Calculated properties

Compound & Functional & Shortest bond from adsorbate Al to surface Ir [Å] & Shortest bond from adsorbate Al to surface Al [Å] & Shortest bond from adsorbate C to surface Ir [Å] & Shortest bond from adsorbate C to surface Al [Å] & Longest Al-C bond length within the adsorbate [Å] & Longest C-C bond length within the adsorbate [Å] \\
\hline
Al(C2H5)Cp adsorbed on Al/Ir-terminated IrAl(110) & rev-vdW-DF2 & 2.54 & 2.57 & 2.22 & 2.27 & 2.22 & 1.53 \\